Simulation summary

Task: estimate the r²SCAN result for Al7C3N3 (P6_3mc, no. 186).
Answer: ρ 3.08 g/cm3, signed distance to the hull of all other phases (positive above) 110 meV/atom, cohesive energy 5.56 eV/atom and density of states at the Fermi level 0.10 per eV per atom
Measurements on it find a density of 3.102 g/cm³ (X-ray density, X-ray diffraction).

Task: estimate the HSE result for YMn2O5 (Pbam, no. 55).
Answer: cell volume per atom 10.8 Å^3/atom